First-principles data

compound  system  theory  remark  1σ width of the distribution of O K-edge absorption centroid shifts over 23 sites [eV]  first-moment (centroid) shift ΔE of the O K-edge absorption versus the same atom in the defect-free host, mean for the 4 sites coordinated to 1 Ga and 2 Zn [eV]  first-moment (centroid) shift ΔE of the O K-edge absorption versus the same atom in the defect-free host, mean for the 6 sites coordinated to 1 In and 2 Zn [eV]  mean O K-edge center-of-mass shift with respect to the defect-free structure at the same site, 5 sites bonded to 3 Zn [eV]
In-Ga-Zn oxide (amorphous, 1:1:4 metal atomic ratio)  hydroxyl's O at interstitial H (charge +1)  r2SCAN with half a core hole  such values missed their lab check; a learned potential made the glass; most sites include a lasting rearrangement of the glass  0.23  1.34  1.48  1.20